Calculated properties

At the rev-vdW-DF2 level, Ti5Se8 (C2/m) shows a density of states N(E) averaged over approximately EF ± 0.4 eV of 0.704 states/eV per atom.
According to PBEsol, a neutral Ba-on-Ca antisite in Ba7Ca (Fm-3m) (32-atom cell) has a density of states N(E) averaged over approximately EF ± 0.4 eV of 1.669 states/eV per atom.
According to LDA, a Ga-for-Ta substitution in TaSi2 (P3112) (1 of 9 replaced) (remark: doubtful: the average over energy may be far from the value at the Fermi level itself, and can even change the other way) has a density of states N(E) averaged over approximately EF ± 0.4 eV of 0.297 states/eV per atom.
According to r2SCAN, TiSiGe (P2/c) has a density of states N(E) averaged over approximately EF ± 0.4 eV of 0.349 states/eV per atom.